{"compound": "Cs2KRhH6", "space_group": "Fm-3m", "method": "vdW-DF2", "Poisson's ratio (Hill average)": 0.267, "longitudinal speed of sound in a polycrystal [km/s]": 3.442, "transverse speed of sound in a polycrystal [km/s]": 1.941, "elastic Debye temperature [K]": 243.8}
{"compound": "Sc6Al2NO", "space_group": "No. 225", "method": "HSE06", "Poisson's ratio (Hill average)": 0.189, "longitudinal speed of sound in a polycrystal [km/s]": 8.131, "transverse speed of sound in a polycrystal [km/s]": 5.036, "elastic Debye temperature [K]": 645.1}
{"compound": "MoRh2Cu", "space_group": "Pmmm", "method": "PBEsol", "Poisson's ratio (Hill average)": 0.301, "longitudinal speed of sound in a polycrystal [km/s]": 6.141, "transverse speed of sound in a polycrystal [km/s]": 3.274, "elastic Debye temperature [K]": 458.1}
{"compound": "Co4GaSn3", "space_group": "Pmmm", "method": "PBEsol", "Poisson's ratio (Hill average)": 0.393, "longitudinal speed of sound in a polycrystal [km/s]": 4.478, "transverse speed of sound in a polycrystal [km/s]": 1.878, "elastic Debye temperature [K]": 261.6}
{"compound": "Sc6In2O", "space_group": "No. 225", "method": "PBEsol", "Poisson's ratio (Hill average)": 0.264, "longitudinal speed of sound in a polycrystal [km/s]": 5.443, "transverse speed of sound in a polycrystal [km/s]": 3.083, "elastic Debye temperature [K]": 379.4}
{"compound": "Fr4ClBr3", "space_group": "Pm-3m", "method": "HSE06", "Poisson's ratio (Hill average)": 0.297, "longitudinal speed of sound in a polycrystal [km/s]": 1.942, "transverse speed of sound in a polycrystal [km/s]": 1.044, "elastic Debye temperature [K]": 93.48}
{"compound": "Mg3Te2Cl2", "space_group": "I213", "method": "PBE0-1/3+SOC", "Poisson's ratio (Hill average)": 0.368, "longitudinal speed of sound in a polycrystal [km/s]": 3.525, "transverse speed of sound in a polycrystal [km/s]": 1.611, "elastic Debye temperature [K]": 184.6}
{"compound": "LuNbO4", "space_group": "No. 216", "method": "HSE06", "Poisson's ratio (Hill average)": 0.426, "longitudinal speed of sound in a polycrystal [km/s]": 5.405, "transverse speed of sound in a polycrystal [km/s]": 1.942, "elastic Debye temperature [K]": 209.7}
{"compound": "half-Heusler LiMgSb", "method": "PBEsol", "Poisson's ratio (Hill average)": 0.222, "longitudinal speed of sound in a polycrystal [km/s]": 4.600, "transverse speed of sound in a polycrystal [km/s]": 2.751, "elastic Debye temperature [K]": 314.1}
{"compound": "Sr2PtZn", "space_group": "No. 38", "method": "PBEsol", "Poisson's ratio (Hill average)": 0.282, "longitudinal speed of sound in a polycrystal [km/s]": 3.125, "transverse speed of sound in a polycrystal [km/s]": 1.721, "elastic Debye temperature [K]": 189.1}
{"compound": "cubic Mg2Sn", "measured": "Debye temperature = 240 K (300 K)", "method": "PET-OMAD-S (machine-learned potential)", "Poisson's ratio (Hill average)": 0.292, "longitudinal speed of sound in a polycrystal [km/s]": 4.533, "transverse speed of sound in a polycrystal [km/s]": 2.455, "elastic Debye temperature [K]": 277.1}
{"compound": "Sr6PbO8", "space_group": "No. 225", "method": "PBEsol", "Poisson's ratio (Hill average)": 0.256, "longitudinal speed of sound in a polycrystal [km/s]": 5.304, "transverse speed of sound in a polycrystal [km/s]": 3.037, "elastic Debye temperature [K]": 387.7}
{"compound": "CuHf3N4", "space_group": "Pm-3m", "method": "PBEsol", "Poisson's ratio (Hill average)": 0.260, "longitudinal speed of sound in a polycrystal [km/s]": 6.203, "transverse speed of sound in a polycrystal [km/s]": 3.535, "elastic Debye temperature [K]": 525.5}
{"compound": "CdAu2Sn", "space_group": "No. 6", "method": "PBEsol", "Poisson's ratio (Hill average)": 0.395, "longitudinal speed of sound in a polycrystal [km/s]": 3.074, "transverse speed of sound in a polycrystal [km/s]": 1.280, "elastic Debye temperature [K]": 158.1}
{"compound": "NiYScSiO6", "space_group": "R3", "method": "PBEsol", "Poisson's ratio (Hill average)": 0.315, "longitudinal speed of sound in a polycrystal [km/s]": 7.369, "transverse speed of sound in a polycrystal [km/s]": 3.832, "elastic Debye temperature [K]": 593.9}
{"compound": "Cu3PSe4", "space_group": "P-43m", "method": "PBEsol", "Poisson's ratio (Hill average)": 0.351, "longitudinal speed of sound in a polycrystal [km/s]": 4.405, "transverse speed of sound in a polycrystal [km/s]": 2.108, "elastic Debye temperature [K]": 259.5}
{"compound": "Nb2Co3Cu", "space_group": "No. 166", "method": "r²SCAN", "Poisson's ratio (Hill average)": 0.300, "longitudinal speed of sound in a polycrystal [km/s]": 6.415, "transverse speed of sound in a polycrystal [km/s]": 3.430, "elastic Debye temperature [K]": 489.3}
{"compound": "Nb3Cu", "space_group": "Pm-3n", "method": "PBEsol", "Poisson's ratio (Hill average)": 0.323, "longitudinal speed of sound in a polycrystal [km/s]": 5.676, "transverse speed of sound in a polycrystal [km/s]": 2.903, "elastic Debye temperature [K]": 382.8}
{"compound": "BaSrZn2Ge2", "space_group": "No. 164", "method": "PBEsol", "Poisson's ratio (Hill average)": 0.214, "longitudinal speed of sound in a polycrystal [km/s]": 4.137, "transverse speed of sound in a polycrystal [km/s]": 2.496, "elastic Debye temperature [K]": 280.4}
{"compound": "MoIr7", "space_group": "No. 225", "method": "HSE06", "Poisson's ratio (Hill average)": 0.223, "longitudinal speed of sound in a polycrystal [km/s]": 5.912, "transverse speed of sound in a polycrystal [km/s]": 3.528, "elastic Debye temperature [K]": 481.5}
{"compound": "B2 TiRu", "space_group": "Pm-3m", "method": "PET-OMAD-S (machine-learned potential)", "Poisson's ratio (Hill average)": 0.286, "longitudinal speed of sound in a polycrystal [km/s]": 6.260, "transverse speed of sound in a polycrystal [km/s]": 3.429, "elastic Debye temperature [K]": 471.1}
{"compound": "ZrNi2", "space_group": "No. 227", "method": "PBEsol", "Poisson's ratio (Hill average)": 0.307, "longitudinal speed of sound in a polycrystal [km/s]": 5.840, "transverse speed of sound in a polycrystal [km/s]": 3.084, "elastic Debye temperature [K]": 430.8}
{"compound": "cubic perovskite BaNbO3", "space_group": "No. 221", "system": "5 GPa", "method": "r²SCAN", "Poisson's ratio (Hill average)": 0.285, "longitudinal speed of sound in a polycrystal [km/s]": 7.093, "transverse speed of sound in a polycrystal [km/s]": 3.889, "elastic Debye temperature [K]": 543.1}
{"compound": "Y2InGe", "space_group": "No. 38", "method": "PBEsol", "Poisson's ratio (Hill average)": 0.242, "longitudinal speed of sound in a polycrystal [km/s]": 4.716, "transverse speed of sound in a polycrystal [km/s]": 2.752, "elastic Debye temperature [K]": 312.4}
{"compound": "TaRuAgNi", "space_group": "No. 47", "method": "PBEsol", "Poisson's ratio (Hill average)": 0.302, "longitudinal speed of sound in a polycrystal [km/s]": 5.341, "transverse speed of sound in a polycrystal [km/s]": 2.844, "elastic Debye temperature [K]": 390.9}
{"compound": "TiCoCuAl", "space_group": "No. 47", "method": "PBEsol", "Poisson's ratio (Hill average)": 0.322, "longitudinal speed of sound in a polycrystal [km/s]": 6.329, "transverse speed of sound in a polycrystal [km/s]": 3.243, "elastic Debye temperature [K]": 464.0}
{"compound": "TaIrNi", "space_group": "No. 44", "method": "PBEsol", "Poisson's ratio (Hill average)": 0.355, "longitudinal speed of sound in a polycrystal [km/s]": 4.793, "transverse speed of sound in a polycrystal [km/s]": 2.274, "elastic Debye temperature [K]": 315.6}
{"compound": "TiCoNiAl", "space_group": "Pmmm", "method": "PBEsol", "Poisson's ratio (Hill average)": 0.325, "longitudinal speed of sound in a polycrystal [km/s]": 6.580, "transverse speed of sound in a polycrystal [km/s]": 3.351, "elastic Debye temperature [K]": 486.0}
{"compound": "Ba4Ag", "space_group": "No. 221", "method": "HSE06", "Poisson's ratio (Hill average)": 0.253, "longitudinal speed of sound in a polycrystal [km/s]": 2.418, "transverse speed of sound in a polycrystal [km/s]": 1.391, "elastic Debye temperature [K]": 117.1}
{"compound": "Sr2CuSi", "space_group": "No. 38", "method": "PBEsol", "Poisson's ratio (Hill average)": 0.276, "longitudinal speed of sound in a polycrystal [km/s]": 3.981, "transverse speed of sound in a polycrystal [km/s]": 2.215, "elastic Debye temperature [K]": 244.4}
{"compound": "YCu2Sn", "space_group": "No. 225", "method": "PBEsol", "Poisson's ratio (Hill average)": 0.328, "longitudinal speed of sound in a polycrystal [km/s]": 4.372, "transverse speed of sound in a polycrystal [km/s]": 2.213, "elastic Debye temperature [K]": 284.8}
{"compound": "LaInF6", "space_group": "No. 225", "method": "PBEsol", "Poisson's ratio (Hill average)": 0.344}